First-principles data

With HSE06 hybrid DFT, we obtain for NaLiHgTe<sub>2</sub> (I-4m2) an E<sub>f</sub> of -0.7 eV per atom.